Q: What does r²SCAN give for Zn2SnO4 (P4122) with 12.5% of the Zn sites occupied by W (3.1×10²¹ cm⁻³) (periodically repeated neutral dopants, site with 6 O neighbors and point symmetry 2, r2SCAN lattice constants of the pristine host, no SOC) (remark: not checked against measurements; the valence band edge is ill-defined)?
A: The centroid of the majority-spin W d resonance in the conduction band, measured from the valence band maximum is 2.55 eV, the minimum energy of the spin-majority W d level in the CB, measured from the valence band maximum is 2.01 eV, the upper edge of the majority-spin W d band in the conduction band, above the VBM is 2.82 eV, the percent occupancy of the majority-spin W d resonant level in the conduction band is 100 % and the tungsten share of the majority-spin W d band in the conduction band is 76 %.